Relaxed structures from a DFT study of RhAl (Pm-3m); in tension along [100]

They can include metastable forms, forms that only their symmetry keeps from distorting, and reference structures, such as a clean host or a free molecule. Many lattices were held, and may come from another functional.

The crystal (RhAl), relaxed in r2SCAN with its tensile strain held at 1% and its other strains free:
{"group": "P4/mmm", "cell": {"a": 2.968, "c": 3.006}, "sites": [["Al", "1d", 0.5, 0.5, 0.5], ["Rh", "1a", 0, 0, 0]]}

The crystal (RhAl), relaxed in r2SCAN with its tensile strain held at 2.5% and its other strains free:
{"group": "P4/mmm", "cell": {"a": 2.954, "c": 3.051}, "sites": [["Al", "1d", 0.5, 0.5, 0.5], ["Rh", "1a", 0, 0, 0]]}

The crystal (RhAl), relaxed in r2SCAN with its tensile strain held at 5% and its other strains free:
{"group": "P4/mmm", "cell": {"a": 2.926, "c": 3.125}, "sites": [["Al", "1d", 0.5, 0.5, 0.5], ["Rh", "1a", 0, 0, 0]]}

The crystal (RhAl), relaxed in r2SCAN with its tensile strain held at 7.5% and its other strains free:
{"group": "P4/mmm", "cell": {"a": 2.903, "c": 3.2}, "sites": [["Al", "1d", 0.5, 0.5, 0.5], ["Rh", "1a", 0, 0, 0]]}

The crystal (RhAl), relaxed in r2SCAN with its tensile strain held at 10% and its other strains free:
{"group": "P4/mmm", "cell": {"a": 2.88, "c": 3.274}, "sites": [["Al", "1d", 0.5, 0.5, 0.5], ["Rh", "1a", 0, 0, 0]]}

The crystal (RhAl), relaxed in r2SCAN with its tensile strain held at 12.5% and its other strains free:
{"group": "P4/mmm", "cell": {"a": 2.859, "c": 3.349}, "sites": [["Al", "1d", 0.5, 0.5, 0.5], ["Rh", "1a", 0, 0, 0]]}

The crystal (RhAl), relaxed in r2SCAN with its tensile strain held at 15% and its other strains free:
{"group": "P4/mmm", "cell": {"a": 2.839, "c": 3.423}, "sites": [["Al", "1d", 0.5, 0.5, 0.5], ["Rh", "1a", 0, 0, 0]]}

The crystal (RhAl), relaxed in r2SCAN with its tensile strain held at 17.5% and its other strains free:
{"group": "P4/mmm", "cell": {"a": 2.821, "c": 3.497}, "sites": [["Al", "1d", 0.5, 0.5, 0.5], ["Rh", "1a", 0, 0, 0]]}

The crystal (RhAl), relaxed in r2SCAN with its tensile strain held at 20% and its other strains free:
{"group": "P4/mmm", "cell": {"a": 2.803, "c": 3.572}, "sites": [["Al", "1d", 0.5, 0.5, 0.5], ["Rh", "1a", 0, 0, 0]]}

The crystal (RhAl), relaxed in r2SCAN with its tensile strain held at 22.5% and its other strains free:
{"group": "P4/mmm", "cell": {"a": 2.787, "c": 3.646}, "sites": [["Al", "1d", 0.5, 0.5, 0.5], ["Rh", "1a", 0, 0, 0]]}

The crystal (RhAl), relaxed in r2SCAN with its tensile strain held at 25% and its other strains free:
{"group": "P4/mmm", "cell": {"a": 2.769, "c": 3.721}, "sites": [["Al", "1d", 0.5, 0.5, 0.5], ["Rh", "1a", 0, 0, 0]]}

The crystal (RhAl), relaxed in r2SCAN with its tensile strain held at 27.5% and its other strains free:
{"group": "P4/mmm", "cell": {"a": 2.754, "c": 3.795}, "sites": [["Al", "1d", 0.5, 0.5, 0.5], ["Rh", "1a", 0, 0, 0]]}

The crystal (RhAl), relaxed in r2SCAN with its tensile strain held at 30% and its other strains free:
{"group": "P4/mmm", "cell": {"a": 2.739, "c": 3.869}, "sites": [["Al", "1d", 0.5, 0.5, 0.5], ["Rh", "1a", 0, 0, 0]]}

The crystal (RhAl), relaxed in r2SCAN with its tensile strain held at 32.5% and its other strains free:
{"group": "P4/mmm", "cell": {"a": 2.724, "c": 3.944}, "sites": [["Al", "1d", 0.5, 0.5, 0.5], ["Rh", "1a", 0, 0, 0]]}

The crystal (RhAl), relaxed in r2SCAN with its tensile strain held at 35% and its other strains free:
{"group": "P4/mmm", "cell": {"a": 2.714, "c": 4.018}, "sites": [["Al", "1d", 0.5, 0.5, 0.5], ["Rh", "1a", 0, 0, 0]]}

The crystal (RhAl), relaxed in r2SCAN with its tensile strain held at 37.5% and its other strains free:
{"group": "P4/mmm", "cell": {"a": 2.703, "c": 4.093}, "sites": [["Al", "1d", 0.5, 0.5, 0.5], ["Rh", "1a", 0, 0, 0]]}

The crystal (RhAl), relaxed in r2SCAN with its tensile strain held at 40% and its other strains free:
{"group": "P4/mmm", "cell": {"a": 2.694, "c": 4.167}, "sites": [["Al", "1d", 0.5, 0.5, 0.5], ["Rh", "1a", 0, 0, 0]]}

The crystal (RhAl), relaxed in r2SCAN with its tensile strain held at 42.5% and its other strains free:
{"group": "P4/mmm", "cell": {"a": 2.685, "c": 4.241}, "sites": [["Al", "1d", 0.5, 0.5, 0.5], ["Rh", "1a", 0, 0, 0]]}

The crystal (RhAl), relaxed in r2SCAN with its tensile strain held at 45% and its other strains free:
{"group": "P4/mmm", "cell": {"a": 2.677, "c": 4.316}, "sites": [["Al", "1d", 0.5, 0.5, 0.5], ["Rh", "1a", 0, 0, 0]]}

The crystal (RhAl), relaxed in r2SCAN with its tensile strain held at 47.5% and its other strains free:
{"group": "P4/mmm", "cell": {"a": 2.669, "c": 4.39}, "sites": [["Al", "1d", 0.5, 0.5, 0.5], ["Rh", "1a", 0, 0, 0]]}

The crystal (RhAl), relaxed in r2SCAN with its tensile strain held at 50% and its other strains free:
{"group": "P4/mmm", "cell": {"a": 2.661, "c": 4.465}, "sites": [["Al", "1d", 0.5, 0.5, 0.5], ["Rh", "1a", 0, 0, 0]]}

The crystal (RhAl), relaxed in r2SCAN with its tensile strain held at 52.5% and its other strains free:
{"group": "P4/mmm", "cell": {"a": 2.654, "c": 4.539}, "sites": [["Al", "1d", 0.5, 0.5, 0.5], ["Rh", "1a", 0, 0, 0]]}

The crystal (RhAl), relaxed in r2SCAN with its tensile strain held at 57.5% and its other strains free:
{"group": "P4/mmm", "cell": {"a": 2.641, "c": 4.688}, "sites": [["Al", "1d", 0.5, 0.5, 0.5], ["Rh", "1a", 0, 0, 0]]}

The crystal (RhAl), relaxed in r2SCAN with its tensile strain held at 60% and its other strains free:
{"group": "P4/mmm", "cell": {"a": 2.634, "c": 4.762}, "sites": [["Al", "1d", 0.5, 0.5, 0.5], ["Rh", "1a", 0, 0, 0]]}

The crystal (RhAl), relaxed in r2SCAN with its tensile strain held at 62.5% and its other strains free:
{"group": "P4/mmm", "cell": {"a": 2.627, "c": 4.837}, "sites": [["Al", "1d", 0.5, 0.5, 0.5], ["Rh", "1a", 0, 0, 0]]}

The crystal (RhAl), relaxed in r2SCAN with its tensile strain held at 55% and its other strains free:
{"group": "P4/mmm", "cell": {"a": 2.648, "c": 4.614}, "sites": [["Al", "1d", 0.5, 0.5, 0.5], ["Rh", "1a", 0, 0, 0]]}

The crystal (RhAl), relaxed in PBEsol with its tensile strain held at 1% and its other strains free:
{"group": "P4/mmm", "cell": {"a": 2.964, "c": 3.002}, "sites": [["Al", "1d", 0.5, 0.5, 0.5], ["Rh", "1a", 0, 0, 0]]}

The crystal (RhAl), relaxed in PBEsol with its tensile strain held at 2.5% and its other strains free:
{"group": "P4/mmm", "cell": {"a": 2.948, "c": 3.047}, "sites": [["Al", "1d", 0.5, 0.5, 0.5], ["Rh", "1a", 0, 0, 0]]}

The crystal (RhAl), relaxed in PBEsol with its tensile strain held at 5% and its other strains free:
{"group": "P4/mmm", "cell": {"a": 2.921, "c": 3.121}, "sites": [["Al", "1d", 0.5, 0.5, 0.5], ["Rh", "1a", 0, 0, 0]]}

The crystal (RhAl), relaxed in PBEsol with its tensile strain held at 7.5% and its other strains free:
{"group": "P4/mmm", "cell": {"a": 2.897, "c": 3.196}, "sites": [["Al", "1d", 0.5, 0.5, 0.5], ["Rh", "1a", 0, 0, 0]]}

The crystal (RhAl), relaxed in PBEsol with its tensile strain held at 10% and its other strains free:
{"group": "P4/mmm", "cell": {"a": 2.874, "c": 3.27}, "sites": [["Al", "1d", 0.5, 0.5, 0.5], ["Rh", "1a", 0, 0, 0]]}

The crystal (RhAl), relaxed in PBEsol with its tensile strain held at 12.5% and its other strains free:
{"group": "P4/mmm", "cell": {"a": 2.853, "c": 3.344}, "sites": [["Al", "1d", 0.5, 0.5, 0.5], ["Rh", "1a", 0, 0, 0]]}

The crystal (RhAl), relaxed in PBEsol with its tensile strain held at 15% and its other strains free:
{"group": "P4/mmm", "cell": {"a": 2.832, "c": 3.419}, "sites": [["Al", "1d", 0.5, 0.5, 0.5], ["Rh", "1a", 0, 0, 0]]}

The crystal (RhAl), relaxed in PBEsol with its tensile strain held at 17.5% and its other strains free:
{"group": "P4/mmm", "cell": {"a": 2.814, "c": 3.493}, "sites": [["Al", "1d", 0.5, 0.5, 0.5], ["Rh", "1a", 0, 0, 0]]}

The crystal (RhAl), relaxed in PBEsol with its tensile strain held at 20% and its other strains free:
{"group": "P4/mmm", "cell": {"a": 2.795, "c": 3.567}, "sites": [["Al", "1d", 0.5, 0.5, 0.5], ["Rh", "1a", 0, 0, 0]]}

The crystal (RhAl), relaxed in PBEsol with its tensile strain held at 22.5% and its other strains free:
{"group": "P4/mmm", "cell": {"a": 2.776, "c": 3.642}, "sites": [["Al", "1d", 0.5, 0.5, 0.5], ["Rh", "1a", 0, 0, 0]]}

The crystal (RhAl), relaxed in PBEsol with its tensile strain held at 25% and its other strains free:
{"group": "P4/mmm", "cell": {"a": 2.759, "c": 3.716}, "sites": [["Al", "1d", 0.5, 0.5, 0.5], ["Rh", "1a", 0, 0, 0]]}

The crystal (RhAl), relaxed in PBEsol with its tensile strain held at 27.5% and its other strains free:
{"group": "P4/mmm", "cell": {"a": 2.743, "c": 3.79}, "sites": [["Al", "1d", 0.5, 0.5, 0.5], ["Rh", "1a", 0, 0, 0]]}

The crystal (RhAl), relaxed in PBEsol with its tensile strain held at 30% and its other strains free:
{"group": "P4/mmm", "cell": {"a": 2.731, "c": 3.865}, "sites": [["Al", "1d", 0.5, 0.5, 0.5], ["Rh", "1a", 0, 0, 0]]}

The crystal (RhAl), relaxed in PBEsol with its tensile strain held at 32.5% and its other strains free:
{"group": "P4/mmm", "cell": {"a": 2.717, "c": 3.939}, "sites": [["Al", "1d", 0.5, 0.5, 0.5], ["Rh", "1a", 0, 0, 0]]}

The crystal (RhAl), relaxed in PBEsol with its tensile strain held at 35% and its other strains free:
{"group": "P4/mmm", "cell": {"a": 2.705, "c": 4.013}, "sites": [["Al", "1d", 0.5, 0.5, 0.5], ["Rh", "1a", 0, 0, 0]]}

The crystal (RhAl), relaxed in PBEsol with its tensile strain held at 37.5% and its other strains free:
{"group": "P4/mmm", "cell": {"a": 2.694, "c": 4.087}, "sites": [["Al", "1d", 0.5, 0.5, 0.5], ["Rh", "1a", 0, 0, 0]]}

The crystal (RhAl), relaxed in PBEsol with its tensile strain held at 40% and its other strains free:
{"group": "P4/mmm", "cell": {"a": 2.685, "c": 4.162}, "sites": [["Al", "1d", 0.5, 0.5, 0.5], ["Rh", "1a", 0, 0, 0]]}

The crystal (RhAl), relaxed in PBEsol with its tensile strain held at 42.5% and its other strains free:
{"group": "P4/mmm", "cell": {"a": 2.676, "c": 4.236}, "sites": [["Al", "1d", 0.5, 0.5, 0.5], ["Rh", "1a", 0, 0, 0]]}

The crystal (RhAl), relaxed in PBEsol with its tensile strain held at 45% and its other strains free:
{"group": "P4/mmm", "cell": {"a": 2.669, "c": 4.31}, "sites": [["Al", "1d", 0.5, 0.5, 0.5], ["Rh", "1a", 0, 0, 0]]}

The crystal (RhAl), relaxed in PBEsol with its tensile strain held at 47.5% and its other strains free:
{"group": "P4/mmm", "cell": {"a": 2.661, "c": 4.385}, "sites": [["Al", "1d", 0.5, 0.5, 0.5], ["Rh", "1a", 0, 0, 0]]}

The crystal (RhAl), relaxed in PBEsol with its tensile strain held at 50% and its other strains free:
{"group": "P4/mmm", "cell": {"a": 2.653, "c": 4.459}, "sites": [["Al", "1d", 0.5, 0.5, 0.5], ["Rh", "1a", 0, 0, 0]]}

The crystal (RhAl), relaxed in PBEsol with its tensile strain held at 52.5% and its other strains free:
{"group": "P4/mmm", "cell": {"a": 2.646, "c": 4.533}, "sites": [["Al", "1d", 0.5, 0.5, 0.5], ["Rh", "1a", 0, 0, 0]]}

The crystal (RhAl), relaxed in PBEsol with its tensile strain held at 57.5% and its other strains free:
{"group": "P4/mmm", "cell": {"a": 2.632, "c": 4.682}, "sites": [["Al", "1d", 0.5, 0.5, 0.5], ["Rh", "1a", 0, 0, 0]]}

The crystal (RhAl), relaxed in PBEsol with its tensile strain held at 60% and its other strains free:
{"group": "P4/mmm", "cell": {"a": 2.625, "c": 4.756}, "sites": [["Al", "1d", 0.5, 0.5, 0.5], ["Rh", "1a", 0, 0, 0]]}

The crystal (RhAl), relaxed in PBEsol with its tensile strain held at 62.5% and its other strains free:
{"group": "P4/mmm", "cell": {"a": 2.618, "c": 4.831}, "sites": [["Al", "1d", 0.5, 0.5, 0.5], ["Rh", "1a", 0, 0, 0]]}

The crystal (RhAl), relaxed in PBEsol with its tensile strain held at 55% and its other strains free:
{"group": "P4/mmm", "cell": {"a": 2.639, "c": 4.608}, "sites": [["Al", "1d", 0.5, 0.5, 0.5], ["Rh", "1a", 0, 0, 0]]}

The crystal (RhAl), relaxed in RPBE with its tensile strain held at 1% and its other strains free:
{"group": "P4/mmm", "cell": {"a": 3.009, "c": 3.049}, "sites": [["Al", "1d", 0.5, 0.5, 0.5], ["Rh", "1a", 0, 0, 0]]}

The crystal (RhAl), relaxed in RPBE with its tensile strain held at 2.5% and its other strains free:
{"group": "P4/mmm", "cell": {"a": 2.993, "c": 3.094}, "sites": [["Al", "1d", 0.5, 0.5, 0.5], ["Rh", "1a", 0, 0, 0]]}

The crystal (RhAl), relaxed in RPBE with its tensile strain held at 5% and its other strains free:
{"group": "P4/mmm", "cell": {"a": 2.966, "c": 3.17}, "sites": [["Al", "1d", 0.5, 0.5, 0.5], ["Rh", "1a", 0, 0, 0]]}

The crystal (RhAl), relaxed in RPBE with its tensile strain held at 7.5% and its other strains free:
{"group": "P4/mmm", "cell": {"a": 2.942, "c": 3.245}, "sites": [["Al", "1d", 0.5, 0.5, 0.5], ["Rh", "1a", 0, 0, 0]]}

The crystal (RhAl), relaxed in RPBE with its tensile strain held at 10% and its other strains free:
{"group": "P4/mmm", "cell": {"a": 2.919, "c": 3.321}, "sites": [["Al", "1d", 0.5, 0.5, 0.5], ["Rh", "1a", 0, 0, 0]]}

The crystal (RhAl), relaxed in RPBE with its tensile strain held at 12.5% and its other strains free:
{"group": "P4/mmm", "cell": {"a": 2.898, "c": 3.396}, "sites": [["Al", "1d", 0.5, 0.5, 0.5], ["Rh", "1a", 0, 0, 0]]}

The crystal (RhAl), relaxed in RPBE with its tensile strain held at 15% and its other strains free:
{"group": "P4/mmm", "cell": {"a": 2.877, "c": 3.472}, "sites": [["Al", "1d", 0.5, 0.5, 0.5], ["Rh", "1a", 0, 0, 0]]}

The crystal (RhAl), relaxed in RPBE with its tensile strain held at 17.5% and its other strains free:
{"group": "P4/mmm", "cell": {"a": 2.859, "c": 3.547}, "sites": [["Al", "1d", 0.5, 0.5, 0.5], ["Rh", "1a", 0, 0, 0]]}

The crystal (RhAl), relaxed in RPBE with its tensile strain held at 20% and its other strains free:
{"group": "P4/mmm", "cell": {"a": 2.841, "c": 3.623}, "sites": [["Al", "1d", 0.5, 0.5, 0.5], ["Rh", "1a", 0, 0, 0]]}

The crystal (RhAl), relaxed in RPBE with its tensile strain held at 22.5% and its other strains free:
{"group": "P4/mmm", "cell": {"a": 2.824, "c": 3.698}, "sites": [["Al", "1d", 0.5, 0.5, 0.5], ["Rh", "1a", 0, 0, 0]]}

The crystal (RhAl), relaxed in RPBE with its tensile strain held at 25% and its other strains free:
{"group": "P4/mmm", "cell": {"a": 2.806, "c": 3.774}, "sites": [["Al", "1d", 0.5, 0.5, 0.5], ["Rh", "1a", 0, 0, 0]]}

The crystal (RhAl), relaxed in RPBE with its tensile strain held at 27.5% and its other strains free:
{"group": "P4/mmm", "cell": {"a": 2.79, "c": 3.849}, "sites": [["Al", "1d", 0.5, 0.5, 0.5], ["Rh", "1a", 0, 0, 0]]}

The crystal (RhAl), relaxed in RPBE with its tensile strain held at 30% and its other strains free:
{"group": "P4/mmm", "cell": {"a": 2.778, "c": 3.925}, "sites": [["Al", "1d", 0.5, 0.5, 0.5], ["Rh", "1a", 0, 0, 0]]}

The crystal (RhAl), relaxed in RPBE with its tensile strain held at 32.5% and its other strains free:
{"group": "P4/mmm", "cell": {"a": 2.763, "c": 4.0}, "sites": [["Al", "1d", 0.5, 0.5, 0.5], ["Rh", "1a", 0, 0, 0]]}

The crystal (RhAl), relaxed in RPBE with its tensile strain held at 35% and its other strains free:
{"group": "P4/mmm", "cell": {"a": 2.753, "c": 4.075}, "sites": [["Al", "1d", 0.5, 0.5, 0.5], ["Rh", "1a", 0, 0, 0]]}

The crystal (RhAl), relaxed in RPBE with its tensile strain held at 37.5% and its other strains free:
{"group": "P4/mmm", "cell": {"a": 2.742, "c": 4.151}, "sites": [["Al", "1d", 0.5, 0.5, 0.5], ["Rh", "1a", 0, 0, 0]]}

The crystal (RhAl), relaxed in RPBE with its tensile strain held at 40% and its other strains free:
{"group": "P4/mmm", "cell": {"a": 2.733, "c": 4.226}, "sites": [["Al", "1d", 0.5, 0.5, 0.5], ["Rh", "1a", 0, 0, 0]]}

The crystal (RhAl), relaxed in RPBE with its tensile strain held at 42.5% and its other strains free:
{"group": "P4/mmm", "cell": {"a": 2.724, "c": 4.302}, "sites": [["Al", "1d", 0.5, 0.5, 0.5], ["Rh", "1a", 0, 0, 0]]}

The crystal (RhAl), relaxed in RPBE with its tensile strain held at 45% and its other strains free:
{"group": "P4/mmm", "cell": {"a": 2.717, "c": 4.377}, "sites": [["Al", "1d", 0.5, 0.5, 0.5], ["Rh", "1a", 0, 0, 0]]}

The crystal (RhAl), relaxed in RPBE with its tensile strain held at 47.5% and its other strains free:
{"group": "P4/mmm", "cell": {"a": 2.71, "c": 4.453}, "sites": [["Al", "1d", 0.5, 0.5, 0.5], ["Rh", "1a", 0, 0, 0]]}

The crystal (RhAl), relaxed in RPBE with its tensile strain held at 50% and its other strains free:
{"group": "P4/mmm", "cell": {"a": 2.702, "c": 4.528}, "sites": [["Al", "1d", 0.5, 0.5, 0.5], ["Rh", "1a", 0, 0, 0]]}

The crystal (RhAl), relaxed in RPBE with its tensile strain held at 52.5% and its other strains free:
{"group": "P4/mmm", "cell": {"a": 2.695, "c": 4.604}, "sites": [["Al", "1d", 0.5, 0.5, 0.5], ["Rh", "1a", 0, 0, 0]]}

The crystal (RhAl), relaxed in RPBE with its tensile strain held at 57.5% and its other strains free:
{"group": "P4/mmm", "cell": {"a": 2.682, "c": 4.755}, "sites": [["Al", "1d", 0.5, 0.5, 0.5], ["Rh", "1a", 0, 0, 0]]}

The crystal (RhAl), relaxed in RPBE with its tensile strain held at 60% and its other strains free:
{"group": "P4/mmm", "cell": {"a": 2.676, "c": 4.83}, "sites": [["Al", "1d", 0.5, 0.5, 0.5], ["Rh", "1a", 0, 0, 0]]}

The crystal (RhAl), relaxed in RPBE with its tensile strain held at 62.5% and its other strains free:
{"group": "P4/mmm", "cell": {"a": 2.669, "c": 4.906}, "sites": [["Al", "1d", 0.5, 0.5, 0.5], ["Rh", "1a", 0, 0, 0]]}

The crystal (RhAl), relaxed in RPBE with its tensile strain held at 55% and its other strains free:
{"group": "P4/mmm", "cell": {"a": 2.689, "c": 4.679}, "sites": [["Al", "1d", 0.5, 0.5, 0.5], ["Rh", "1a", 0, 0, 0]]}
